| Compound | Symmetry | Functional | Bulk modulus [GPa] |
|---|---|---|---|
| SiGeC2 | P-4m2 | DFT-PBEsol | 204 |